Relaxed structures from a DFT study of interstitial C near the interface of amorphous HfO2 on amorphous InGaZn4O7

They can include metastable forms and reference structures, such as a clean host or a free molecule. Learned potentials proposed many of the starting structures, and made any amorphous part.

A periodic cell (CGa11Hf40In11O157Zn44, charge +4), relaxed in r2SCAN:
264
Lattice="11 0 0 0 11 0 0 0 26.5684" pbc="T T T"
O 4.406 8.582 0.13
O 10.981 7.088 0.528
O 2.932 6.477 0.685
In 1.256 2.521 0.935
O 6.774 8.902 0.938
O 9.718 9.347 1.015
O 1.914 10.047 1.066
Zn 7.308 7.044 1.156
O 6.16 5.487 1.278
Zn 5.927 1.744 1.356
O 1.231 4.496 1.495
Zn 2.928 8.393 1.48
O 5.18 10.933 1.495
In 7.997 10.421 1.651
Zn 0.192 10.343 1.93
O 10.799 1.405 2.044
Zn 4.438 5.972 1.988
Zn 3.365 0.146 2.098
Zn 10.1 7.686 2.192
O 7.769 1.367 2.315
O 5.307 3.204 2.425
O 2.527 1.841 2.48
Zn 5.531 9.117 2.557
O 8.861 4.054 2.7
Zn 6.872 4.285 2.694
Ga 9.248 2.291 2.833
O 8.37 7.173 2.796
O 4.227 7.778 2.851
Zn 1.46 5.207 3.245
O 3.453 5.408 3.602
O 0.089 6.555 3.62
O 7.01 9.937 3.619
In 3.716 3.208 3.707
O 10.623 9.417 3.667
Zn 0.954 1.872 3.798
O 3.962 10.589 3.931
In 8.97 5.683 4.153
Zn 5.751 0.282 4.352
O 1.706 3.563 4.43
O 9.97 1.874 4.546
O 2.237 8.377 4.517
O 7.015 4.871 4.591
Ga 3.613 7.021 4.635
Ga 0.444 8.03 4.684
Zn 7.949 8.799 4.798
Zn 10.181 10.942 4.818
O 5.016 2.08 4.992
O 1.295 0.327 5.123
Ga 2.758 10.055 5.159
Zn 6.372 3.353 5.509
O 8.237 7.189 5.688
O 5.085 7.412 5.662
Zn 1.049 4.726 5.928
O 10.041 4.984 5.85
Zn 9.574 3.09 6.147
Zn 6.488 6.116 6.128
O 8.855 10.294 6.055
O 2.406 6.134 6.224
O 6.008 10.857 6.339
O 0.064 7.983 6.468
Ga 1.192 1.394 6.671
O 7.782 2.405 6.697
Zn 4.684 1.331 6.754
Zn 5.343 8.995 6.751
Ga 7.694 0.495 6.907
O 0.48 3.049 6.928
O 5.331 4.498 6.874
O 3.312 9.499 6.859
In 9.47 6.595 7.327
O 2.864 1.138 7.388
Zn 10.295 9.583 7.401
Zn 3.696 5.305 7.487
Zn 1.996 7.692 7.517
O 10.986 0.411 7.668
O 7.623 5.522 7.944
O 6.359 8.347 8.317
In 6.566 3.668 8.431
Ga 2.68 10.473 8.449
O 5.236 2.02 8.495
O 7.718 0.272 8.714
Zn 0.649 3.902 8.743
O 10.687 5.581 8.721
O 9.415 8.393 8.716
O 1.371 9.161 8.718
O 3.464 6.928 8.829
O 2.614 4.166 8.864
Zn 3.316 2.373 9.203
Ga 0.23 0.948 9.438
Zn 4.652 8.355 9.422
Zn 5.78 0.531 9.58
In 6.756 6.459 9.592
O 4.211 10.253 9.557
O 2.04 0.778 9.796
In 7.725 9.35 9.767
O 10.737 2.624 9.881
O 5.341 4.91 9.999
In 10.935 8.944 10.294
Zn 8.28 1.386 10.401
O 7.373 3.142 10.401
In 3.283 5.513 10.429
O 10.104 10.88 10.364
Ga 10.3 5.914 10.466
O 6.081 8.011 10.825
O 8.444 6.125 10.868
O 4.039 2.136 11.041
O 0.585 7.119 11.012
O 6.934 10.998 11.071
Zn 5.574 3.369 11.344
In 3.371 0.033 11.486
O 8.942 8.862 11.478
Zn 8.43 4.281 11.644
Zn 10.819 2.65 11.846
O 10.435 4.578 11.757
O 1.625 9.829 11.876
O 2.287 4.606 12.088
O 3.73 6.902 12.068
Zn 2.101 7.978 12.081
Zn 9.353 10.645 12.204
O 9.105 1.638 12.26
Zn 2.758 2.69 12.477
Zn 8.264 7.387 12.521
Ga 5.179 7.988 12.508
O 4.708 9.766 12.539
Zn 6.368 10.798 12.914
O 5.154 4.036 13.131
Zn 0.602 5.516 13.061
O 1.007 1.834 13.166
O 3.738 0.99 13.448
O 6.494 7.054 13.43
Zn 3.54 5.203 13.54
Zn 1.035 10.846 13.54
O 8.195 4.141 13.582
O 6.556 1.626 13.747
O 1.369 7.258 13.709
Ga 8.276 2.3 13.816
O 10.204 10.043 13.835
O 9.53 6.709 13.854
Zn 6.471 5.089 14.025
Zn 10.701 8.188 14.268
O 7.148 9.618 14.274
O 3.004 3.262 14.47
Zn 4.052 10.36 14.621
Hf 4.854 2.275 14.666
O 0.006 4.376 14.685
O 4.468 8.378 14.76
O 2.072 10.017 15.003
O 9.298 1.536 15.137
Hf 1.174 2.82 15.098
Hf 9.294 5.321 15.324
O 3.138 5.928 15.316
Hf 8.732 10.381 15.34
Hf 2.523 7.858 15.35
Hf 6.487 7.896 15.496
O 7.283 5.956 15.629
O 5.253 3.865 15.94
O 4.784 0.753 16.038
O 0.6 7.946 16.096
O 8.448 8.399 16.096
O 8.267 3.812 16.249
O 0.813 1.315 16.308
O 7.56 0.48 16.579
O 10.26 10.064 16.579
O 1.971 3.54 16.888
Hf 3.543 4.812 16.963
O 5.306 6.527 16.991
O 5.862 9.087 17.037
Hf 1.288 10.387 16.994
O 9.802 6.059 17.146
Hf 8.824 2.082 17.165
O 2.836 8.786 17.196
Hf 6.653 4.713 17.357
Hf 10.06 8.083 17.379
Hf 5.848 0.05 17.663
O 10.288 3.512 18.097
Hf 4.414 7.926 18.166
O 7.299 2.817 18.293
O 2.994 6.197 18.328
O 2.05 0.582 18.41
O 10.128 1.024 18.371
Hf 0.995 2.276 18.393
O 4.912 4.217 18.44
O 0.293 9.382 18.635
O 7.688 5.843 18.771
O 8.762 8.65 18.918
O 7.457 0.181 19.044
O 4.651 9.872 18.971
O 5.109 1.471 19.214
Hf 9.601 5.114 19.153
O 2.281 3.694 19.389
O 0.343 6.793 19.361
Hf 9.356 10.594 19.561
O 5.629 7.419 19.797
Hf 4.191 3.196 20.018
Hf 1.902 5.602 20.074
Hf 7.187 1.937 20.213
Hf 7.664 7.604 20.203
Hf 1.049 8.659 20.322
O 8.581 3.653 20.434
O 0.575 1.993 20.522
O 2.792 7.553 20.572
Hf 4.318 10.937 20.574
O 10.931 4.642 20.755
O 8.939 1.092 20.88
O 9.026 6.394 20.896
O 2.399 10.12 20.935
O 5.921 3.36 21.101
O 3.694 5.055 21.112
O 10.894 10.319 21.066
O 3.289 1.619 21.159
O 8.383 9.485 21.335
O 6.135 0.484 21.403
Hf 9.964 2.714 21.552
Hf 4.699 7.402 21.598
Hf 1.522 0.719 21.769
O 4.738 9.4 21.921
O 0.029 7.891 21.991
O 6.763 7.891 22.136
O 1.508 5.868 22.339
Hf 10.314 5.867 22.345
Hf 6.636 10.001 22.646
O 5.635 5.832 22.675
O 7.97 2.525 22.822
Hf 6.712 4.075 22.831
Hf 9.82 9.901 22.81
O 10.889 1.304 23.009
Hf 3.435 4.925 23.122
O 2.311 3.294 23.193
O 10.485 3.916 23.235
O 8.346 5.508 23.355
O 3.57 7.203 23.369
Hf 1.504 7.638 23.489
O 8.226 10.962 23.527
O 0.879 9.642 23.595
O 4.913 3.494 23.69
O 2.354 0.798 23.792
O 8.969 8.316 23.85
O 5.71 0.543 24.139
Hf 7.131 7.066 24.074
Hf 0.865 2.646 24.298
O 0.01 6.721 24.535
O 6.145 8.855 24.487
Hf 7.433 1.499 24.687
Hf 4.039 1.884 24.703
Zn 9.276 4.276 24.852
O 2.573 5.548 24.926
O 7.503 3.595 25.085
O 5.66 6.096 25.236
O 2.208 8.362 25.291
O 10.045 10.314 25.257
Hf 1.983 10.356 25.312
O 9.473 1.496 25.441
C 10.263 0.53 25.525
Hf 3.945 7.093 25.52
O 3.78 0.02 25.73
Hf 9.792 8.1 25.745
O 0.51 0.851 25.844
O 2.43 2.591 25.791
O 0.051 3.952 25.755
O 8.242 6.962 25.932
O 5.415 2.425 26.113
Hf 5.62 10.098 26.078
Zn 6.064 4.339 26.232
O 7.298 0.269 26.319
Hf 1.141 5.626 26.413

A periodic cell (CGa11Hf40In11O157Zn44, charge +3, net moment 1 μB), relaxed in r2SCAN:
264
Lattice="11 0 0 0 11 0 0 0 26.5684" pbc="T T T"
O 4.373 8.576 0.183
O 10.971 7.058 0.512
O 2.933 6.454 0.693
O 6.752 8.89 0.935
O 9.732 9.369 0.906
In 1.381 2.529 0.969
Zn 7.336 7.035 1.104
O 6.171 5.484 1.292
O 1.921 9.992 1.299
Zn 5.95 1.729 1.427
O 1.223 4.495 1.506
Zn 2.886 8.351 1.529
O 5.17 10.937 1.502
In 8.011 10.4 1.597
Zn 0.165 10.332 1.922
O 10.848 1.442 2.048
Zn 4.449 5.977 1.991
Zn 3.347 0.081 2.146
Zn 10.098 7.689 2.14
O 7.829 1.357 2.26
O 2.591 1.839 2.522
O 5.341 3.204 2.472
Zn 5.545 9.101 2.556
O 8.873 4.061 2.711
Zn 6.892 4.306 2.708
Ga 9.281 2.301 2.819
O 8.379 7.178 2.77
O 4.245 7.763 2.886
Zn 1.47 5.212 3.248
O 3.461 5.404 3.614
O 0.094 6.563 3.608
O 7.03 9.95 3.601
In 3.742 3.218 3.746
O 10.54 9.401 3.673
Zn 0.975 1.871 3.8
O 3.991 10.579 3.98
In 8.986 5.703 4.146
Zn 5.772 0.266 4.375
O 1.715 3.565 4.44
O 9.977 1.881 4.545
O 2.228 8.378 4.531
O 7.035 4.882 4.611
Ga 3.619 7.024 4.644
Ga 0.427 8.042 4.673
Zn 7.995 8.823 4.772
Zn 10.175 10.953 4.819
O 5.041 2.077 5.016
O 1.296 0.321 5.124
Ga 2.761 10.048 5.176
Zn 6.391 3.36 5.522
O 8.248 7.208 5.679
O 5.076 7.407 5.699
Zn 1.051 4.736 5.927
O 10.045 4.996 5.852
Zn 9.58 3.099 6.143
Zn 6.499 6.127 6.134
O 8.86 10.305 6.07
O 2.409 6.137 6.234
O 6.02 10.852 6.359
O 0.066 7.99 6.464
Ga 1.196 1.4 6.666
O 7.793 2.411 6.71
Zn 4.694 1.324 6.768
Zn 5.348 8.995 6.771
Ga 7.702 0.5 6.929
O 0.488 3.057 6.924
O 5.334 4.503 6.883
O 3.311 9.5 6.881
In 9.469 6.614 7.328
O 2.866 1.143 7.392
Zn 10.307 9.584 7.416
Zn 3.702 5.319 7.499
Zn 1.999 7.706 7.516
O 10.986 0.42 7.659
O 7.618 5.545 7.954
O 6.359 8.363 8.346
In 6.566 3.682 8.444
O 5.239 2.028 8.5
Ga 2.672 10.485 8.462
O 7.713 0.284 8.734
Zn 0.647 3.921 8.734
O 10.696 5.607 8.716
O 9.422 8.402 8.734
O 1.358 9.176 8.715
O 3.465 6.946 8.837
O 2.612 4.178 8.877
Zn 3.317 2.384 9.206
Ga 0.212 0.966 9.425
Zn 4.647 8.374 9.457
Zn 5.749 0.555 9.624
In 6.749 6.482 9.609
O 4.185 10.265 9.589
O 2.02 0.798 9.801
O 10.678 2.64 9.823
In 7.735 9.366 9.787
O 5.338 4.925 10.014
In 10.963 8.973 10.328
Zn 8.27 1.387 10.416
O 7.368 3.151 10.412
In 3.276 5.545 10.442
O 10.092 10.9 10.362
Ga 10.297 5.948 10.458
O 8.443 6.147 10.87
O 6.062 8.022 10.855
O 4.066 2.116 11.029
O 0.587 7.13 11.03
O 6.917 0.002 11.082
Zn 5.569 3.378 11.355
In 3.318 0.018 11.518
O 8.956 8.882 11.494
Zn 8.428 4.299 11.641
O 10.427 4.591 11.727
Zn 10.786 2.664 11.781
O 1.578 9.819 11.896
O 2.292 4.613 12.078
O 3.713 6.91 12.094
Zn 2.076 7.984 12.162
Zn 9.407 10.658 12.227
O 9.094 1.633 12.276
Zn 2.755 2.696 12.414
Zn 8.29 7.406 12.538
Ga 5.167 7.977 12.558
O 4.697 9.766 12.575
Zn 6.373 10.796 12.924
O 1.021 1.867 13.005
Zn 0.584 5.469 13.067
O 5.148 4.026 13.155
O 3.708 0.981 13.449
O 6.531 7.041 13.414
O 8.193 4.134 13.574
Zn 3.512 5.168 13.579
Zn 1.031 10.921 13.69
O 6.548 1.625 13.767
Ga 8.274 2.298 13.838
O 1.367 7.162 13.76
O 9.53 6.702 13.886
O 10.205 10.02 13.867
Zn 6.484 5.098 13.979
Zn 10.728 8.166 14.294
O 7.147 9.599 14.271
O 2.976 3.252 14.435
Zn 4.067 10.294 14.586
Hf 4.821 2.252 14.664
O 10.953 4.319 14.657
O 4.499 8.25 14.726
O 2.16 9.787 14.883
Hf 1.16 2.747 15.011
O 9.3 1.55 15.171
Hf 9.288 5.296 15.341
Hf 8.724 10.362 15.343
O 3.117 5.812 15.394
Hf 2.551 7.763 15.388
Hf 6.491 7.86 15.499
O 7.265 5.92 15.618
O 0.965 0.926 15.656
O 4.761 0.704 16.013
O 5.16 3.799 16.012
O 0.615 7.989 16.144
O 8.448 8.379 16.107
O 8.225 3.797 16.259
O 7.522 0.488 16.535
O 10.217 10.052 16.619
O 1.859 3.368 16.863
Hf 1.284 10.313 16.865
Hf 3.432 4.68 17.046
O 5.344 6.541 17.009
O 5.857 9.094 17.001
Hf 8.749 2.075 17.195
O 9.806 6.053 17.159
O 2.863 8.777 17.189
Hf 6.602 4.724 17.358
Hf 10.048 8.078 17.418
Hf 5.837 0.052 17.636
O 1.943 0.696 18.124
O 10.252 3.518 18.109
Hf 4.431 7.922 18.161
O 10.152 1.049 18.319
O 7.266 2.857 18.331
O 2.967 6.196 18.313
Hf 0.93 2.317 18.535
O 4.882 4.233 18.484
O 0.267 9.422 18.664
O 7.668 5.838 18.779
O 8.738 8.671 18.929
O 7.503 0.247 18.995
O 4.709 9.871 18.957
O 5.104 1.482 19.222
Hf 9.553 5.102 19.183
O 2.301 3.743 19.35
O 0.335 6.853 19.409
Hf 9.38 10.606 19.549
O 5.623 7.409 19.794
Hf 4.193 3.213 20.073
Hf 1.885 5.652 20.095
Hf 7.192 1.943 20.248
Hf 7.647 7.625 20.229
Hf 1.042 8.723 20.348
O 8.578 3.653 20.464
Hf 4.345 10.948 20.547
O 0.608 1.97 20.562
O 2.779 7.598 20.587
O 2.38 10.264 20.572
O 10.928 4.64 20.748
O 8.965 1.102 20.86
O 9.023 6.417 20.906
O 5.915 3.358 21.135
O 3.693 5.105 21.119
O 10.873 10.325 21.127
O 3.314 1.622 21.199
O 8.322 9.492 21.328
O 6.171 0.471 21.416
Hf 9.976 2.709 21.582
Hf 4.685 7.383 21.591
Hf 1.568 0.654 21.817
O 4.708 9.412 21.892
O 6.706 7.884 22.137
O 10.964 7.986 22.104
O 1.474 5.941 22.28
Hf 10.304 5.894 22.372
O 5.627 5.797 22.678
Hf 6.599 9.972 22.668
O 7.941 2.474 22.809
Hf 9.77 9.827 22.847
Hf 6.707 4.057 22.888
O 10.902 1.326 23.023
O 2.195 3.443 23.063
Hf 3.463 4.931 23.15
O 1.764 9.689 23.084
O 10.43 3.942 23.232
O 8.3 5.487 23.35
O 3.592 7.179 23.362
Hf 1.557 7.657 23.445
O 8.227 10.909 23.61
O 4.865 3.462 23.723
O 2.301 1.022 23.819
O 8.797 8.266 23.817
Hf 7.084 7.047 24.104
O 5.683 0.537 24.161
Hf 0.882 2.723 24.257
O 10.983 6.684 24.478
O 6.025 8.822 24.502
Hf 7.409 1.468 24.694
O 10.764 9.691 24.739
Hf 4.045 1.861 24.811
Zn 9.239 4.341 24.878
O 2.542 5.579 24.903
Hf 1.842 10.332 25.013
O 7.461 3.583 25.058
O 5.586 6.049 25.254
O 2.16 8.351 25.286
O 9.482 1.647 25.488
Hf 3.915 7.121 25.532
O 0.013 3.984 25.744
Hf 9.852 8.071 25.655
O 3.66 10.986 25.711
O 2.457 2.746 25.784
O 0.53 0.948 25.907
O 8.216 6.906 25.89
C 10.253 0.836 25.968
Hf 5.537 10.096 26.099
O 5.432 2.402 26.181
O 7.284 0.229 26.292
Zn 6.049 4.336 26.254
Hf 1.13 5.609 26.404

A periodic cell (CGa11Hf40In11O157Zn44, charge +2), relaxed in r2SCAN:
264
Lattice="11 0 0 0 11 0 0 0 26.5684" pbc="T T T"
O 3.033 6.593 0.648
O 10.874 7.001 0.598
O 6.398 8.884 0.838
In 1.404 2.535 0.944
O 9.323 9.075 1.02
Zn 7.23 7.158 1.112
O 1.973 9.904 1.206
O 6.185 5.533 1.343
Zn 5.907 1.939 1.424
O 1.375 4.548 1.411
O 5.367 0.062 1.513
In 7.809 10.44 1.57
Zn 2.743 8.265 1.681
Zn 0.03 10.306 1.656
Zn 3.423 0.175 1.892
Zn 4.433 5.945 1.984
O 10.888 1.576 2.08
Zn 9.97 7.632 2.213
O 7.798 1.403 2.312
O 2.633 1.847 2.488
Zn 5.379 9.214 2.589
O 5.429 3.263 2.707
O 8.925 4.11 2.715
Zn 6.955 4.401 2.732
Ga 9.287 2.33 2.792
O 4.219 7.742 2.847
O 8.223 7.159 2.908
Zn 1.416 5.19 3.193
O 10.615 9.427 3.548
O 3.412 5.408 3.6
O 0.05 6.551 3.629
O 6.983 9.909 3.576
Zn 0.975 1.826 3.772
In 3.704 3.219 3.763
O 4.023 10.514 3.829
In 9.023 5.643 4.218
Zn 5.764 0.287 4.357
O 1.669 3.561 4.401
O 9.942 1.86 4.543
O 2.233 8.352 4.467
Zn 7.827 8.501 4.475
Ga 0.42 8.078 4.634
O 7.094 4.828 4.683
Ga 3.607 6.982 4.655
Zn 10.071 10.92 4.677
O 1.347 0.31 5.09
O 4.958 2.024 5.059
Ga 2.797 10.04 5.078
Zn 6.337 3.301 5.469
O 5.116 7.382 5.636
O 8.257 7.166 5.711
Zn 1.071 4.69 5.928
O 10.08 4.954 5.91
Zn 9.582 3.044 6.14
O 8.895 10.339 6.06
O 2.432 6.113 6.231
Zn 6.512 6.076 6.166
O 6.026 10.827 6.34
O 0.081 7.996 6.431
Ga 1.202 1.33 6.652
O 7.773 2.389 6.727
Zn 5.381 8.965 6.734
Zn 4.694 1.261 6.807
O 3.331 9.492 6.803
Ga 7.712 0.469 6.91
O 0.501 2.992 6.924
O 5.338 4.466 6.883
In 9.496 6.587 7.341
Zn 10.236 9.578 7.337
O 2.867 1.115 7.42
Zn 3.715 5.273 7.511
Zn 2.015 7.678 7.49
O 0.064 0.335 7.703
O 7.645 5.493 7.959
O 6.374 8.306 8.316
In 6.604 3.616 8.41
Ga 2.701 10.439 8.438
O 5.25 1.987 8.526
O 7.728 0.231 8.724
Zn 0.657 3.863 8.73
O 10.71 5.555 8.729
O 9.444 8.378 8.709
O 3.498 6.885 8.83
O 1.456 9.089 8.751
O 2.623 4.131 8.875
Zn 3.326 2.338 9.219
Zn 4.669 8.323 9.425
Ga 0.266 0.91 9.456
O 4.237 10.221 9.545
Zn 5.802 0.497 9.604
In 6.764 6.414 9.605
O 2.07 0.734 9.827
In 7.737 9.31 9.774
O 10.755 2.585 9.88
O 5.357 4.865 10.007
In 10.967 8.917 10.275
Zn 8.305 1.337 10.422
O 7.396 3.097 10.395
In 3.304 5.482 10.44
O 10.133 10.852 10.388
Ga 10.318 5.879 10.476
O 6.097 7.971 10.829
O 8.461 6.088 10.871
O 0.592 7.091 11.021
O 4.058 2.1 11.057
O 6.957 10.96 11.09
Zn 5.596 3.33 11.346
O 8.964 8.827 11.474
In 3.39 10.989 11.499
Zn 8.445 4.236 11.639
O 10.451 4.535 11.754
Zn 10.823 2.606 11.851
O 1.641 9.784 11.88
O 2.297 4.577 12.083
O 3.751 6.874 12.072
Zn 2.112 7.937 12.096
Zn 9.381 10.594 12.237
O 9.119 1.59 12.286
Zn 2.764 2.65 12.468
Zn 8.294 7.358 12.529
Ga 5.199 7.957 12.532
O 4.746 9.735 12.522
Zn 6.393 10.767 12.945
O 1.024 1.774 13.143
O 5.167 4.009 13.129
Zn 0.601 5.485 13.076
O 6.533 7.038 13.435
O 3.763 0.932 13.468
O 8.195 4.092 13.564
Zn 3.538 5.147 13.557
Zn 1.052 10.792 13.551
O 1.398 7.213 13.725
O 6.563 1.603 13.763
O 9.572 6.657 13.833
Ga 8.291 2.254 13.853
O 10.226 9.988 13.87
Zn 6.476 5.069 14.012
Zn 10.723 8.131 14.328
O 7.189 9.603 14.304
O 3.003 3.212 14.43
Hf 4.859 2.249 14.683
O 0.005 4.309 14.661
O 4.506 8.352 14.746
Zn 4.077 10.329 14.657
O 2.096 9.956 14.992
Hf 1.177 2.757 15.089
O 9.314 1.489 15.17
Hf 9.287 5.257 15.295
O 3.166 5.878 15.328
Hf 2.567 7.812 15.367
Hf 8.778 10.318 15.409
Hf 6.527 7.872 15.535
O 7.284 5.912 15.612
O 5.228 3.843 15.95
O 4.813 0.742 16.065
O 0.65 7.874 16.122
O 8.488 8.335 16.118
O 8.245 3.748 16.216
O 0.841 1.235 16.268
O 7.602 0.424 16.636
O 10.308 9.973 16.639
O 1.992 3.478 16.846
Hf 3.523 4.784 17.008
O 5.34 6.553 16.991
Hf 1.333 10.338 17
O 9.783 5.992 17.081
O 5.9 9.09 17.067
Hf 8.825 2.066 17.215
O 2.903 8.794 17.173
Hf 6.663 4.691 17.353
Hf 10.153 7.98 17.468
Hf 5.875 0.064 17.72
O 10.319 3.471 18.038
Hf 4.459 7.939 18.189
O 7.304 2.832 18.314
O 2.984 6.236 18.305
O 2.1 0.565 18.377
O 10.162 0.987 18.384
Hf 1.019 2.234 18.407
O 4.93 4.256 18.437
O 7.699 5.852 18.736
O 0.425 9.294 18.66
O 8.788 8.646 18.92
O 4.687 9.889 19.015
O 7.457 0.226 19.116
Hf 9.628 5.087 19.118
O 5.131 1.495 19.244
O 0.219 6.679 19.166
O 2.301 3.751 19.298
Hf 9.342 10.591 19.609
O 5.587 7.363 19.836
Hf 4.199 3.233 20.021
Hf 1.83 5.647 20.014
Hf 7.654 7.564 20.173
Hf 7.207 2.001 20.342
O 8.667 3.617 20.359
Hf 1.131 8.83 20.428
O 0.678 1.976 20.508
O 2.743 7.545 20.592
Hf 4.375 10.986 20.628
O 10.954 4.637 20.711
O 8.971 1.112 20.907
O 8.991 6.35 20.881
O 2.452 10.252 21.013
O 5.898 3.484 21.084
O 10.916 10.377 21.069
O 3.379 1.714 21.198
O 3.575 4.992 21.185
O 8.438 9.498 21.333
O 6.153 0.546 21.506
Hf 10.067 2.721 21.476
Hf 4.664 7.381 21.679
O 0.008 7.912 21.942
O 4.84 9.393 21.869
Hf 1.655 0.865 21.985
O 6.805 7.87 22.091
O 1.381 5.834 22.322
Hf 10.19 5.847 22.404
Hf 6.769 9.94 22.571
O 7.769 2.563 22.687
O 5.61 5.952 22.827
Hf 9.954 9.982 22.86
O 10.843 1.175 23.001
O 1.804 2.966 23.004
Hf 6.491 4.11 22.953
Hf 2.892 4.568 23.047
O 10.303 3.905 23.173
O 8.25 5.533 23.392
O 3.437 7.489 23.369
Hf 1.396 7.621 23.496
O 1.006 9.656 23.542
O 8.294 10.983 23.498
O 4.59 3.528 23.66
O 2.735 0.549 23.845
O 8.994 8.371 23.857
Hf 7.105 7.143 24.098
O 5.636 0.783 24.442
O 10.849 6.612 24.437
O 6.346 9.05 24.432
Hf 0.326 2.582 24.515
Hf 7.699 1.555 24.6
O 2.508 5.58 24.799
Hf 3.978 1.98 24.93
Zn 9.036 4.303 24.926
O 7.136 3.662 24.962
O 9.457 2.164 25.199
Hf 2.273 10.178 25.324
O 5.616 6.329 25.372
Hf 3.827 7.121 25.391
O 10.183 10.195 25.361
O 1.701 8.131 25.451
O 2.132 2.807 25.61
Hf 9.764 8.042 25.747
O 3.989 9.079 25.677
O 0.673 0.731 25.837
O 10.851 4.224 25.755
O 8.181 6.922 25.924
Hf 5.591 10.35 25.998
O 7.402 0.338 26.256
O 3.638 0.435 26.257
Zn 5.91 4.503 26.256
Hf 1.08 5.691 26.337
C 10.771 10.862 26.264
O 5.005 2.808 26.462
